Simulation summary

[MS0] IPSrZr (R3m): heat of formation = -1.1 eV per atom
[WC] AgCd₂Cu₃Se₈Si₂ (C2) (remark: doubtful: it includes the strain energy of another functional's geometry): heat of formation = -0.3 eV per atom
[SevenNet-0 (machine-learned potential)] CaIn₂O₆Sn (R3̄): heat of formation = -1.9 eV per atom
[DFT-r2SCAN] InNi₄ (Immm): heat of formation = 0.0 eV per atom
[DFT-r2SCAN] C₂Cr₂Hf₃N₃ (R3m) (remark: doubtful: it includes the strain energy of another functional's geometry): heat of formation = -1.1 eV per atom
[WC] Cd₂In₃MgSc₆ (C2/m) (remark: doubtful: it includes the strain energy of another functional's geometry): heat of formation = -0.4 eV per atom
[DFT-r2SCAN] rosiaite-type lead metaantimonate: heat of formation = -1.6 eV per atom
[r2SCAN+D3(BJ)] C6H7NO3 (P21/m): heat of formation = -0.3 eV per atom
[DFT-r2SCAN] Sn4SSeTe2 (Cmmm): heat of formation = -0.3 eV per atom
[rVV10] S₄Se₂Sn₂V (Cm), spins ferromagnetic: heat of formation = -0.5 eV per atom
[mBEEF] Ba₃O₆Pd₂Sr (C2) (remark: doubtful: it includes the strain energy of another functional's geometry): heat of formation = -2.3 eV per atom
[r2SCAN+SOC] Hf₃Ir₆ScY₂ (Immm): heat of formation = -0.9 eV per atom
[DFT-r2SCAN] TlY₃ (Pm3̄m): heat of formation = -0.2 eV per atom
[DFT-HSE06] MnCoTiSi2 (I-4m2) (remark: doubtful: it includes the strain energy of another functional's geometry): heat of formation = -0.3 eV per atom
[r2SCAN+SOC] PdSc₅Zn₄ (P4/mmm) (remark: doubtful: it includes the strain energy of another functional's geometry): heat of formation = -0.5 eV per atom
[SevenNet-l3i5+D3(BJ) (machine-learned potential)] H₂LiNaS₂ (Pm): heat of formation = -0.8 eV per atom